Calculated properties

We ran SevenNet-l3i5 (machine-learned potential) on NiPt$_{2}$Co (P2/m) (+2.4% biaxial strain in the (001) plane) and found that its ΔE vs. the undeformed cell is 17.75 meV per atom and its mean in-plane stress (negative in compression) is 8.127 GPa.
When zinc blende CdSe (+2% uniaxial strain along [110]) is calculated with MACE-MPA-0+D3(BJ) (machine-learned potential), the ΔE vs. the undeformed cell is 1.063 meV per atom and the σ (uniaxial, tension positive) is 0.583 GPa.
When Zn$_{3}$BeTe$_{4}$ (P$\bar{4}$3m) (+1.5% biaxial strain in the (001) plane) is calculated with r2SCAN, the ΔE vs. the undeformed cell is 2.826 meV per atom and the mean in-plane stress (negative in compression) is 1.096 GPa.
When Sn3TeSe5 (R3) (+0.75% biaxial strain in the (0001) plane) is calculated with r2SCAN+rVV10+SOC, the ΔE vs. the undeformed cell is 1.104 meV per atom and the mean in-plane stress (negative in compression) is 0.853 GPa.
When WFr$_{2}$OCl$_{5}$ (I4mm) (+3% biaxial strain in the (001) plane, other dimensions held) is calculated with HSE06, the ΔE vs. the undeformed cell is 3.321 meV per atom and the mean in-plane stress (negative in compression) is 0.454 GPa.
We ran CHGNet 0.3.0 (machine-learned potential) on NiPt (R-3m) (+1.5% biaxial strain in the (10-10) plane) and found that its ΔE vs. the undeformed cell is 3.316 meV per atom and its mean in-plane stress (negative in compression) is 2.891 GPa.
We ran LDA on MoV$_{2}$Te$_{6}$ (C2/m) (-1.5% uniaxial strain along [010]) and found that its ΔE vs. the undeformed cell is 2.126 meV per atom and its σ (uniaxial, tension positive) is -1.750 GPa.
We ran PBEsol on ordered CsGaBr$_{0.5}$Cl$_{2.5}$ (P1) (+2% biaxial strain in the (001) plane, other dimensions held) and found that its ΔE vs. the undeformed cell is 1.727 meV per atom and its mean in-plane stress (negative in compression) is 0.364 GPa.
We ran PBEsol on La3Tl3S3TeSe2 (Cm) (+5.4% shear strain between [100] and [010]) and found that its ΔE vs. the undeformed cell is 6.345 meV per atom and its stress in shear is 1.238 GPa.
We ran rigid-ion Morse (force field) on rutile SnO2 (P42/mnm) (+1.2% shear strain between [001] and [110]) and found that its ΔE vs. the undeformed cell is 0.675 meV per atom and its stress in shear is 1.505 GPa.
We ran PBEsol on MgCa$_{3}$O$_{4}$ (Cmmm) (-1.6% uniaxial strain along [001]) and found that its ΔE vs. the undeformed cell is 1.991 meV per atom and its σ (uniaxial, tension positive) is -3.200 GPa.
We ran vdW-DF-cx on rock salt ZnO (-1.5% uniaxial strain along [111]) and found that its ΔE vs. the undeformed cell is 1.674 meV per atom and its σ (uniaxial, tension positive) is -3.071 GPa.
We ran PBEsol on Mg2ScTaO6 (R3) (-0.75% biaxial strain in the (0001) plane) and found that its ΔE vs. the undeformed cell is 1.354 meV per atom and its mean in-plane stress (negative in compression) is -2.661 GPa.
When D022 Ni$_{3}$Ta (+2.4% biaxial strain in the (100) plane, other dimensions held) is calculated with PET-OMat-S (machine-learned potential), the ΔE vs. the undeformed cell is 19.98 meV per atom and the mean in-plane stress (negative in compression) is 10.11 GPa.
We ran PBEsol on Zn$_{2}$MgSeTe$_{2}$ (Imm2) (+2.25% shear strain between [100] and [010]) and found that its ΔE vs. the undeformed cell is 0.527 meV per atom and its stress in shear is 0.272 GPa.
When Zr$_{3}$N$_{4}$ (R$\bar{3}$m) (-0.8% biaxial strain in the (0001) plane) is calculated with LDA, the ΔE vs. the undeformed cell is 2.237 meV per atom and the mean in-plane stress (negative in compression) is -3.782 GPa.